[r2SCAN+rVV10] F2 adsorbed at the a-Si3N4 surface with 4.3 nm⁻² NH2 and 4.3 nm⁻² NH, coverage 0.86 per nm², reacted: split into 2 × F (on Si), 1 F-F bond opened (remark: not checked against measurements; one small patch, and a learned potential made the glass; the surface is metastable, as it has a lower form): E_ads for reactive adsorption from the gas phase (negative if exothermic) = -5.67 eV
[rev-vdW-DF2] TiN(111), with a full layer of O in the places of the next N (remark: an idealized termination): electron work function = 5.91 eV
[a collision-limit estimate on CCSD(T)//PBE0-D3(BJ)] the gas-phase reaction Ru(CO)4(OH2) → Ru(CO)4 + H2O (remark: not checked against measurements; at the collision or kT/h limit): log10 of the upper limit to the high-pressure-limit rate constant (s⁻¹) at 200 °C = 13.0, log10 of the upper limit to the high-pressure-limit rate constant (s⁻¹) at 300 °C = 13.1
[ωB97M-V/C-PCM//B3LYP-D4] cleavage of the Ge–Si bond by HF in water for the GeH3-SiH3 cluster model of SiGe, 3 further explicit waters, etchant at 1 mol/L, direct path with no adduct (remark: this method missed its lab check; ωB97M-V's barriers for Ge and SiGe are far above those from measured etch rates): activation free energy at 25 °C (largest rise from the reactants or any earlier minimum) = 185.1 kJ mol⁻¹, log10 of the Eyring rate constant per bond (s⁻¹) at 25 °C and 1 M etchant = -19.6
[r2SCAN] polar orthorhombic (Pca21) Hf0.5Zr0.5O2 with Cd on 6.25% of the cation sites and compensating vacancies on 3.12% of the O sites, stress-free, one quasi-random Hf15Zr15Cd2O62 cell (remark: not checked against measurements): computed VBM–CBM gap (counting any defect levels) = 3.64 eV
[r2SCAN-D4/SMD//B3LYP-D4 with no outer waters] the aqueous equilibrium [Hf(OH)4(H2O)2] + C2H5NO2 ⇌ [Hf(C2H4NO2)(OH)3(H2O)2] + H2O, ligand, in any protonation state: acetohydroxamate (remark: not checked against measurements, and ωB97M-V/SMD's mean absolute error on binding constants is 8.1 log units): logarithmic equilibrium constant log K at 25 °C = 6.2
[r2SCAN+rVV10] wurtzite Al0.67Sc0.33N in which Ca replaces 12.5% of the cations and 4.17% of the N sites are left vacant for charge compensation, stress-free, one quasi-random Al26Sc16Ca6N46 cell: ECN of Al = 3.8, average first-shell bond length of Al = 1.903 angstrom, ECN of Sc = 4.1, average first-shell bond length of Sc = 2.104 angstrom, ECN of Ca = 3.6, average first-shell bond length of Ca = 2.303 angstrom
[one-shot HSE06 on r2SCAN+rVV10 orbitals and geometries] a free-standing (100) film of 6 cation layers cut from antipolar orthorhombic (Pbca) HfO2, indexed on a 10.0 × 5.2 × 5.0 Å cell, bare (remark: this method missed its lab check; the k-mesh can miss a band edge): IP (bulk VBM, average of both sides) = 8.74 eV
[r2SCAN+rVV10] diamond(111) with one C–H bond at each surface C atom, loss peak (mostly the C-H stretch of CH bonded to three C) in the infrared difference spectrum (after less before, reacting groups only, field normal to the surface, 20 cm-1 line width) of the step C-H* + HfCl4 → C-HfCl3* + HCl, 0.9 nm² cell (remark: not checked against measurements; the product may have lower forms): equivalent single-line IR intensity of the bleach (peak-height basis, per cell) = 15 km/mol
[r2SCAN] amorphous InGaZnO4, Zn atom (bonded to 5 O; 3.88 Å from the defect) at an O vacancy holding two H (charge +2; as one H on metal and a hydroxyl; the missing O was bonded to 2 In and 1 Ga; nearest metals Ga at 1.8 Å, In at 2.1 Å, In at 3.0 Å, Ga at 3.7 Å and Ga at 3.7 Å) (remark: not checked against measurements; a learned potential made the glass; without the cell's charged background, about 0.2 eV higher per unit of positive charge; with the core hole its sign may differ): initial-state chemical shift of the Zn 1s binding energy from its mean in the defect-free film = 0.21 eV, defect-induced initial-state shift in the Zn 1s binding energy of the same atom = 0.17 eV
[RPBE//r2SCAN+rVV10] clean Mo(110), thiophene adsorbed, 1.12 nm² cell (remark: not checked against measurements): adsorption energy of the intact molecule, negative when bound = -1.18 eV
[rev-vdW-DF2//r2SCAN+rVV10] NH3 adsorbed on GaN(0001), with H on three in four of the top Ga atoms, coverage 0.95 per nm², intact (remark: not checked against measurements; the slab has an unscreened polarization field): binding energy to the surface (negative if bound) = -1.78 eV
[optB88-vdW//r2SCAN+rVV10] clean Ru(0001), pentakis(dimethylamido)tantalum adsorbed on a full inhibitor layer of acetylacetone (enol) (bound by Hacac → C5H7O2* + ½ H2; 2.5 per nm²), 1.57 nm² cell (remark: not checked against measurements): adsorption energy of the intact molecule, negative when bound = -1.30 eV
[r2SCAN+rVV10] α-cristobalite SiO2 (101) with silanol number αOH = 4.9 nm⁻² (single silanols), C atom (in a molecule with no bond to the surface; bonded to 2 H, O and C) of intact adsorbed BuOH, coverage 0.61 per nm²: C–H bond length = 1.09 angstrom, C–O bond length = 1.44 angstrom, C–C bond length = 1.52 angstrom, height above the topmost non-hydrogen atom of the adsorbate-free surface = 2.3 angstrom
[r2SCAN+rVV10] HfO2 (polar orthorhombic Pca2₁) doped with Al on 6.25% of the cation sublattice and charge-balanced by vacancies on 1.56% of O sites, (111) film at +1% biaxial strain, one quasi-random Hf30Al2O63 cell, single domain, axis 1 the long one and 3 along the polarization as counted from fluorite (remark: not checked against measurements): stiffness coefficient C44 = 80 GPa, stiffness coefficient C55 = 60 GPa, stiffness coefficient C66 = 105 GPa
[ωB97M(2)//PBE0-D3(BJ)] the gas-phase reaction PbH4 → PbH3 + H: bond dissociation enthalpy (BDE) at 298 K = 282.5 kJ mol⁻¹
[r2SCAN+rVV10] amorphous SiOC (9 at.% C, no H, modeled as Si42C10O64), one HCl molecule, at one cell's lowest site, centred 2.96 Å from the nearest atom of the undisturbed glass, closest contact H to O 1.70 Å (remark: not checked against measurements; the glass is a bond-switching model; for the intact gas, which may also react with the glass): solution energy (relative to the free gas, negative if bound) = -0.55 eV, ZPE correction to the solution energy = 0.05 eV
[LC-ωPBE-D3(BJ)/SMD//B3LYP-D4] the aqueous cleavage of the Si-Si bond of SiH(OH)2-SiH3 (a cluster model of silicon) by water, 3 further explicit waters, in pure water, an alternative to the lowest path found, associative path (remark: this method missed its lab check): activation free energy at 25 °C (largest rise from the reactants or any earlier minimum) = 113.5 kJ mol⁻¹
[PBEsol] fcc Rh(111) / Mo-terminated A15 Mo3Al(001) junction, listed from the bottom up, matched at 15:4 surface cells, strained by up to 2.1%, each crystal's close-packed rows turned from the last one's by 14° (remark: the same calculation in r2SCAN missed its lab check; an idealized interface): work of adhesion between the lower Rh and the upper Mo3Al = 5.21 J/m²
[r2SCAN + defect scattering theory] IrAl in Pm-3m, off-center O on Ir's site (remark: not checked against measurements; spin-orbit coupling would change it): specific residual resistivity (dilute limit) = 22.3 μΩ cm per at.%
[r2SCAN+rVV10//rev-vdW-DF2] an adlayer of MoCp on Si-terminated Mo3Si(110), 1.35 nm² cell (remark: not checked against measurements; a forced packing, past saturation): average formation energy per adsorbate at a coverage of 5.2 nm⁻², relative to bulk Mo and gas-phase CH4 and H2 = 6.35 eV
[B3LYP-D4/C-PCM] second intermediate in the aqueous cleavage of the B-N bond of B(OH)2-NHBH2 (a cluster model of boron nitride) by HF2⁻, 3 further explicit waters, etchant at 1 mol/L, associative path; at this point: adduct: B(central)–N(leaving) bond length = 1.726 angstrom, new-bond length d(B–F) = 1.435 angstrom, ∠(new ligand–central atom–leaving group) = 102 °
[CCSD(T)//ωB97X-D3(BJ)] gas-phase dissociative electron attachment e⁻ + BeMe2 → BeMe + CH3⁻ (remark: not checked against measurements): thermochemical threshold at 0 K = 3.95 eV
[optB88-vdW//rev-vdW-DF2] C2 adsorbate on the Al3Sc(111) slab with mixed Al–Sc termination and a pre-existing Al adlayer of 13.8 atoms/nm², 1.16 nm² cell (remark: the same calculation in rev-vdW-DF2 missed its lab check on clean surfaces): formation energy with CH4(g) and H2(g) as reference states = 3.46 eV
[PBEsol] adatom of rhodium on the (100)-oriented surface of CsCl-type RhAl terminated by aluminum atoms, ideal cut, lowest-energy termination (remark: the same calculation in r2SCAN missed its lab check on pure metals' adatoms; this ideal face wouldn't be stable in equilibrium): migration energy = 1.08 eV
[r2SCAN] In-Ga-Zn oxide (amorphous, 3:1:1 metal atomic ratio), O atom (bonded to 1 In and 3 Zn; 3.78 Å from the defect) at an O vacancy (charge 0; the missing O was bonded to 2 In and 1 Zn; nearest metals In at 1.7 Å, Zn at 1.8 Å, In at 1.9 Å, In at 3.3 Å and Zn at 3.3 Å) (remark: not checked against measurements; a learned potential made the glass; it may ionize in a larger cell; includes a lasting rearrangement of the glass; with the core hole its sign may differ): initial-state chemical shift of the O 1s binding energy from its mean in the defect-free film = -0.17 eV, defect-induced initial-state shift in the O 1s binding energy of the same atom = -0.02 eV
[r2SCAN+rVV10] rock salt Al0.67Sc0.33N with Be on 6.25% of the cation sites and compensating vacancies on 2.08% of the N sites, stress-free, one quasi-random Al29Sc16Be3N47 cell: ECN of N = 5.4, average first-shell bond length of N = 2.065 angstrom
[r2SCAN] interstitial H in amorphous In-Ga-Zn oxide (In:Ga:Zn = 5:1:3), 168-atom sample no. 3 (remark: a learned potential made the glass; not checked against measurements; the RPA puts such levels lower in energy): +1/-1 charge-state transition level measured downward from the CBM (each charge at its preferred site, non-hydride configurations excluded at -1) = -1.44 eV
[PW6B95-D3(BJ)//ωB97X-D3(BJ)] gas-phase abstraction Ti(N(CH3)2)4 + OH → Ti(CH3NCH2)(N(CH3)2)3 + H2O (remark: the same calculation in ωB97M-V missed its lab check on transition metals' reaction enthalpies): ΔH of reaction at 298 K = -129.3 kJ mol⁻¹
[ωB97M(2)//PBE0-D3(BJ)] gas-phase reaction Hf(SiMe3)4 → Hf(SiMe3)3 + SiMe3 (remark: not checked against measurements): bond dissociation enthalpy (BDE) at 298 K = 264.7 kJ mol⁻¹
[r2SCAN+rVV10] polar orthorhombic (Pca21) ZrO2 with Mg on 3.12% of the cation sites and compensating vacancies on 1.56% of the O sites, (111) film at +2% biaxial strain, one quasi-random Zr31MgO63 cell: ECN of Mg = 5.3, average first-shell bond length of Mg = 2.116 angstrom, ECN of Zr = 6.5, average first-shell bond length of Zr = 2.150 angstrom, ECN of O = 3.3, average first-shell bond length of O = 2.150 angstrom
[r2SCAN] In-Ga-Zn oxide (amorphous, 2:2:1 metal atomic ratio), O atom (bonded to 3 In at 2.04 to 2.08 Å), defect-free, quenched sample 3 (remark: such values missed their lab check; a learned potential made the glass): NQCC C_Q for ¹⁷O = 4.84 MHz, ηQ = 0.56